DFT results

L10 PtFe (P4/mmm), (110) surface, 3.8 Å film | DFT (PBE) (remark: doubtful: it includes the strain energy of another functional's geometry) | surface energy per unit area 2.06 J/m²